Simulation summary

formula, system, theory, remark, O(film)–Si(electrode) contacts per unit interface area [per nm²], closest O(film)···Si(electrode) contact [Å], ⟨d⟩ of O(film)–Si(electrode) contacts [Å], Zr(film)–Si(electrode) contacts per unit interface area [per nm²], closest Zr(film)···Si(electrode) contact [Å], ⟨d⟩ of Zr(film)–Si(electrode) contacts [Å]
Pca2_1 Hf0.5Zr0.5O2(001) ferroelectric capacitor with Si-terminated CoSi2(001) electrodes under short-circuit boundary conditions, "8 cation planes thick, ordered alloy, fluorite-type CoSi2 strained to fit the film, abrupt single-domain model, polarization counted from cubic fluorite, with 1 O added for each outermost cation at its top interface, polarized toward the top interface, at the interface that the polarization points away from", r2SCAN+rVV10, not checked against measurements; the electrode is strained by up to 5.1%; an electrode reconstructed, 7.6, 1.68, 1.68, 11.4, 3.14, 3.31